Simulation summary

## bare (111) facet of bixbyite-structured In2O3, reaction InCl3(PMe3)* + PMe3(g) → InCl3(PMe3)2* at a top In atom (originally bonded to 5 O), 1.78 nm² surface cell
RPBE//r2SCAN+rVV10 results
remark: not checked against measurements; a state may be metastable
ΔE_rxn for the ligand-uptake step: 0.37 eV